Computed values

* gas-phase reaction SeCl(hmds) → SeCl + hmds, hmds: bis(trimethylsilyl)amido: a collision-limit estimate on ωB97M(2)//PBE0-D3(BJ) (remark: not checked against measurements) upper bound on log10(k∞/s⁻¹) at 200 °C -12.4, upper bound on log10(k∞/s⁻¹) at 300 °C -6.8, upper bound on log10(k∞/s⁻¹) at 400 °C -2.9
* dimerized Si(100)-(2×1) slab with one Si–NH2 and one Si–H bond per dimer (all Si–NH2 on the same side of the row), band of the antisymmetric deformation of CH3 bonded to Si (6 modes per cell) at the reacting site after the step N-H* + SiMe3(NMe2) → N-SiMe3* + HNMe2, cell area 1.2 nm²: r²SCAN+rVV10 (remark: the product may have lower forms) harmonic frequency ω of the band's lowest-frequency mode 1430 cm-1, maximum harmonic wavenumber among the band's modes 1454 cm-1, harmonic frequency (E ⊥ surface) 1447 cm-1, harmonic wavenumber for an electric field parallel to the surface 1440 cm-1
* one N atom replacing one O atom in amorphous In-Ga-Zn oxide (In:Ga:Zn atomic ratio 2:1:1), O site originally coordinated by two Ga at 1.83 and 1.88 Å and one In at 2.12 Å: DD-PBE0 (remark: a learned potential made the glass; not checked against measurements, and a related check on crystals missed; a single hole may be bound too weakly; one site in one model) transition level ε(+1/0) measured down from the CBM 0.92 eV, transition level ε(0/-1) measured down from the CBM 1.13 eV, transition level ε(+1/0) measured from the VBM 2.23 eV, transition level ε(0/-1) measured from the VBM 2.03 eV
* a-InGaZnO4 obtained at a quenching rate of 3 K ps⁻¹, O atom (bonded to 1 Ga and 3 Zn; 3.68 Å from the defect) at an O vacancy holding two H (charge 0; as two H on metals; the missing O was bonded to 2 In and 1 Zn; nearest metals In at 2.0 Å, In at 2.1 Å, Zn at 2.2 Å, Ga at 2.9 Å and Zn at 3.3 Å): HSE06 on r²SCAN geometries (remark: such values missed their lab check; a learned potential made the glass; the sign means little, as η is near 1) C_Q(¹⁷O) -3.27 MHz
* SiO2 (amorphous, dried, strained exposed Si, 1.4 free OH/nm²), reaction RuO4 → RuO3* + O* (opening one of the surface's Si-O bonds), 1.45 nm² supercell: rev-vdW-DF2//r²SCAN+rVV10 (remark: not checked against measurements; one patch of a glass that a learned potential made; the slab has a lower form) annealed-surface reaction energy, separated reactants to adsorbed products -0.11 eV
* C in Fd-3m, Zr migration by the interstitial mechanism, path: the lowest for long-range travel, charge 0: DFT-PBEsol (remark: depends on the cell's size) migration barrier 2.92 eV
* HfCl4 adsorbed on hydroxylated bixbyite Y2O3(111), with 3.1 bridging OH per nm², coverage 0.52 per nm², intact: RPA+rSE@PBEsol//r²SCAN+rVV10 (remark: not checked against measurements; at best metastable, as a reacted form is lower in r2SCAN+rVV10; a bond of the surface opens) E_ads (negative for stable adsorption) -3.59 eV
* Sb at the fcc Cu Σ9 (221)[1-10] symmetric tilt GB, one solute per 0.77 nm² of boundary area: DFT (r2SCAN) (remark: not checked against measurements) solute energy at the most stable free-surface site on either side of the fracture, relative to substitutional solution in bulk Cu (negative = segregates) -2.23 eV
* amorphous mixed oxide of indium, gallium and zinc in the atomic proportions 5:1:6, In atom (neighbours O at 2.13, 2.15, 2.16, 2.23, 2.30 and 2.35 Å; nearest metal Zn at 3.01 Å; 4.98 Å from the defect) at an O vacancy (charge +1; the missing O was bonded to 2 In and 2 Zn; nearest metals In at 1.7 Å, In at 2.1 Å, Zn at 2.4 Å, Zn at 2.7 Å and Zn at 2.9 Å): DFT (r2SCAN) (remark: a learned potential made the glass; it may ionize in a larger cell; this form is never the stable one in HSE06) site-projected s spin magnetisation (PAW sphere) 0.002 electrons, on-site p spin magnetisation within the PAW radius 0.001 electrons, d contribution to the atomic spin moment inside the PAW sphere 0.001 electrons
* gaseous Si(OMe)(OEt)⁻, doublet, anion of: ethoxo(methoxo)silicon: ωB97X-D3(BJ) (remark: more diffuse functions might bind the anion more; the ion is at best metastable) net atomic charge of silicon in the Hirshfeld scheme -0.28 e, sum of Hirshfeld atomic charges over the OCH3 ligand -0.35 e, partial charge of the coordinated ethoxy group in the Hirshfeld scheme -0.36 e, Hirshfeld atomic spin population of silicon 0.78, Hirshfeld spin population on the methoxy ligand 0.10, OEt Hirshfeld spin population 0.12
* hydroxylated α-Al2O3(0001) surface with 15.3 bridging OH groups per nm², Cl atom (no bond to the surface; accepting 3 H bonds from O) of reacted HCl (split into Cl (with no bond to the surface) and H (on O)), adsorbed at an areal density of 0.73/nm²: HSE06 ΔSCF on r²SCAN+rVV10 geometries (remark: its lab check passed, but had no case like this; other products may be lower) chlorine 2p3/2 ionisation energy referred to the adsorbate-free surface's vacuum level after calibration against a single measured line 201.77 eV
* w-ZnO:Mg with Mg at 75% of cation sites, no applied stress, one SQS realization with cell contents Mg36Zn12O48, uniformly poled (one domain): r²SCAN+rVV10 clamped-ion contribution to the piezoelectric constant e33 -0.23 C m⁻², internal-strain part of the piezoelectric stress constant e33 1.98 C m⁻², elastic constant C33 without internal-strain relaxation 265 GPa
* CH2NH2(ads) → CH2NH(ads) + H(ads) on the Ru(10-15) surface: r²SCAN+rVV10//rev-vdW-DF2 (remark: not checked against measurements) surface reaction energy ΔE, each adsorbate in its own cell -0.35 eV
* AlCl3 adsorbed on Ge(100)-(2×1), with one H on each dimer atom, coverage 0.78 per nm², intact: rev-vdW-DF2//r²SCAN+rVV10 (remark: not checked against measurements; counts from the monomer, though the vapour can be largely dimers) E_ads (negative for stable adsorption) -0.79 eV
* rhodium in Fm-3m, #225, vacancy-mediated Ru diffusion, substitutional on the Rh site, paired with V_Rh: optB86b-vdW on r²SCAN geometries (remark: the same calculation in r2SCAN missed its lab check on differences between solutes) E_a for diffusion, equilibrium c_v 4.24 eV, extrinsic diffusion activation energy (fixed vacancy concentration) 2.20 eV
* gas-phase dissociation La(iPrCp)2⁻ → La(iPrCp)⁻ + iPrCp: ωB97M-V//ωB97X-D3(BJ) (remark: not checked against measurements; a ground state's spin is unsure; spin-contaminated) energy change on dissociation at 0 K 4.11 eV
* interstitial Pb in amorphous Si3N4, charge +1, Fermi level at the gap centre, ⟨lowest-energy site⟩ averaged over the simulation cells: PBEsol on r²SCAN geometries (remark: not checked against measurements; a learned potential made the glass; charge or spin leaves the guest in some cells; the guest binds to a flaw of the glass in some cells; this method may prefer other sites) solution energy relative to bulk Pb 2.41 eV, incorporation energy relative to an isolated Pb atom -0.94 eV
* the aqueous cleavage of the Sn-O bond of Sn(OH)3-OSn(OH)3 (a cluster model of SnO2) by HF, 4 further explicit waters, etchant at 1 mol/L, an alternative to the lowest path found, a path on which the metal first binds the new group: ωB97M-V/C-PCM//B3LYP-D4 (remark: this method missed its lab check; the metal has fewer neighbors than in many solids, so may react far more easily than its film; the metal may hold too few waters; ωB97M-V's barriers on metals are below measured ones; forms with a further bridge, which can be much lower, were left out) ΔG‡(25 °C, largest rise from reactants or any earlier minimum) 64.1 kJ mol⁻¹
* m-hafnium oxide, Ir_i defect, most stable configuration of each charge state: DD-r²SCAN (remark: not checked against measurements) transition level ε(+1/-1) measured from the VBM 4.78 eV, linear pressure coefficient of ε(+1/-1) − E_VBM -2 meV/GPa, pressure dependence of the (+1/-1) level depth below E_C, d(E_C − E_T)/dP 10 meV/GPa
* Mo(110), with half a layer of O in threefold hollows (2×1), N atom (bonded to 2 C and Zr, and to Mo of the surface) of intact adsorbed Zr(NMe2)4, coverage 0.89 per nm²: RPBE ΔSCF on r²SCAN+rVV10 geometries (remark: its lab check passed, but had no case like this; partly dissociated, with a bond stretched by over 18%) N 1s XPS peak position on a Fermi-referenced binding-energy scale calibrated with one measured line 398.20 eV
* single gas-phase pair of neutral Re atoms, lowest-energy electronic solution found: scalar-relativistic r²SCAN ΔE from the lowest to the next-lowest electronic configuration found at R = 0.45 Å 0.35 eV, ΔE from the lowest to the next-lowest electronic configuration found at R = 0.5 Å 0.67 eV, ΔE from the lowest to the next-lowest electronic configuration found at R = 0.6 Å 0.16 eV, ΔE from the lowest to the next-lowest electronic configuration found at R = 0.7 Å 0.81 eV, ΔE from the lowest to the next-lowest electronic configuration found at R = 0.8 Å 0.71 eV, ΔE from the lowest to the next-lowest electronic configuration found at R = 0.9 Å 0.17 eV
* gas-phase proton-transfer reaction TaBr5 + HCl → TaBr4Cl + HBr: CCSD(T)//ωB97X-D3(BJ) (remark: the same calculation in ωB97M-V missed its lab check on activation energies; its basis overbinds saddles with such heavy atoms, so the barrier is probably too low) enthalpy barrier at 298 K with respect to the free reactants on the singlet potential energy surface 13.8 kJ mol⁻¹
* gas-phase proton-transfer reaction MoOF4 + N2H4 → MoO(NH2NH)F3 + HF: PW6B95-D3(BJ)//ωB97X-D3(BJ) (remark: the same calculation in ωB97M-V missed its lab check on activation energies) enthalpy barrier at 298 K with respect to the free reactants on the singlet potential energy surface -10.2 kJ mol⁻¹
* molybdenum monocarbide in P-6m2, #187, vacancy-mediated Ru diffusion, substitutional on the C site, paired with a C vacancy, chemical potentials limited by the elemental phases or spontaneous vacancy formation, competing compounds neglected: RPBE on r²SCAN geometries (remark: the same calculation in r2SCAN missed its lab check; may not be converged with the cell's size; an upper bound; diffusion in real samples may be far faster) activation energy of diffusion with equilibrium vacancies, Mo-rich 3.05 eV, activation energy of diffusion with equilibrium vacancies, C-rich 3.41 eV
* formation of the Br⁺ fragment ion from gaseous SnClBr3⁺ by neutral loss of SnClBr2: ωB97M-V//ωB97X-D3(BJ) (remark: not checked against measurements) energy change on dissociation at 0 K 4.23 eV
* the reaction Al(C2H5)2(acac)* → Al(C2H5)(acac)* + C2H5* on Al-terminated RuAl(100), acac: acetylacetonate: harmonic transition-state theory on optB88-vdW//rev-vdW-DF2 (remark: the same calculation in rev-vdW-DF2 missed its lab check on barriers) log10 k_f(200 °C) in s⁻¹ 6.0, log10 k_f(300 °C) in s⁻¹ 7.0, log10 k_f(400 °C) in s⁻¹ 7.8, log10(k_rev/s⁻¹) at 300 °C, per site at unit coverages 5.6, reactive sticking coefficient at 300 °C (log10) 0.0
* gas-phase ion-pair formation e⁻ + Rh(dmae)2 → Rh(dmae)⁻ + dmae⁺ (rearranged) + e⁻, dmae: 2-dimethylaminoethoxo: B2GP-PLYP-D3(BJ)//ωB97X-D3(BJ) (remark: not checked against measurements; a ground state's spin is unsure) 0 K thermochemical limit for the reaction 9.39 eV
* e + SiH3(OH) → H + SiH2(OH)+ + 2e (dissociative ionization, gas phase): CCSD(T)//ωB97X-D3(BJ) (remark: not checked against measurements) 0 K thermochemical limit for the reaction 11.22 eV
* bare W(110), isopropoxodimethylaluminium adsorbed on a full inhibitor layer of butanethiol (bound by BuSH → C4H9* + S* + ½ H2; 2.7 per nm²), 1.48 nm² cell: rev-vdW-DF2//r²SCAN+rVV10 (remark: not checked against measurements) E_ads of the molecule (negative = bound) -0.58 eV
* PH2 on the mixed nickel/silicon-terminated NiSi (111) surface: rev-vdW-DF2 net Bader charge of the adsorbate -0.40 e, ΔWF on adsorption, 1.16 nm² per adsorbate -0.41 eV, maximum harmonic vibrational wavenumber of the adsorbate 2348 cm-1
* proton-coupled electron transfer [VOF(H2O)4]⁺ + e⁻ + H⁺ → [VF(OH)(H2O)4]⁺ in water: r²SCAN-D4/SMD//B3LYP-D4 with no outer waters (remark: the same calculation in ωB97M-V/SMD missed its lab check; the method's mean absolute error on like measurements is 0.26 V) standard reduction potential vs. SHE 0.10 V
* SiI2CH3* → SiICH3* + I* on the Si-terminated tetragonal WSi2(112) surface: optB88-vdW//rev-vdW-DF2 (remark: the same calculation in rev-vdW-DF2 missed its lab check) forward activation barrier from the adsorbed reactant 0.39 eV